First-principles data

crystal & case & theory & remark & NQCC C_Q for ¹⁷O [MHz] \\
\hline
InGaZnO4 (amorphous) & O atom (bonded to 1 In and 2 Ga; 2.73 Å from the defect) at interstitial H (charge -1; as H on metal; nearest metals Zn at 1.6 Å, Ga at 1.8 Å, Ga at 2.7 Å, In at 3.1 Å and Ga at 3.3 Å) & HSE06 on r2SCAN geometries & such values missed their lab check; a learned potential made the glass; usually not the lowest form at this charge & 5.12 \\